First-principles data

At the BEEF-vdW level, MoFeP (space group No. 62) (remark: the magnetic order is undecided) shows a net moment of 0.00 μB per atom.
According to QSGW with the vertex, ZrAuIn (space group F-43m) has a band gap by QSGW with the vertex of 0.53 eV and a least direct gap by QSGW with the vertex of 0.62 eV.
According to DFT (r2SCAN), Ag5V12O32 (space group Cm) has a shear modulus of 26 GPa and a Young's modulus of 69 GPa.
According to G0W0 with the Wannier-Mott model (from r2SCAN), ZnBeTe2 (space group I-42d) (remark: with the binding by the Wannier-Mott model) has a calculated optical gap by G0W0 and the Bethe-Salpeter equation of 3.09 eV and an energy of the lowest direct exciton by G0W0 and the Bethe-Salpeter equation of 3.15 eV.
According to r2SCAN+U, BiMgVO5 (space group P21/c) has a volume of 13.9 Å³ per atom.
According to DFT (r2SCAN), the (101) face of SrV2O5 (space group No. 59) has a surface energy of 0.83 J/m².
According to the RPA on a reaction (on r2SCAN's orbitals), Ti2MoTl (space group No. 123) has an energy given off on taking up H2 by the RPA of 1.20 eV per molecule.
According to DFT (r2SCAN), Ca10(PO4)6Se (space group No. 147) has a density of 3.27 g/cm³, an energy above competing phases of -18 meV/atom and a cohesive energy of 5.85 eV/atom.
According to DFT (r2SCAN), GdFeAl4 (space group P21/m) has a net moment of 0.00 μB per atom.
At the DFT (r2SCAN) level, Sc7GeS5 (space group No. 63) shows a density of 3.77 g/cm³, an energy above competing phases of 15 meV/atom, a cohesive energy of 5.41 eV/atom and a states at Fermi level of 0.60 per eV per atom.
According to DFT (r2SCAN), Ge2Te3 (space group P-31m) has an energy of formation of -0.05 eV per atom.
According to hybrid DFT (HSE06), Ca3P2 (calcium phosphide) (space group No. 164) has a calculated band gap of 2.06 eV.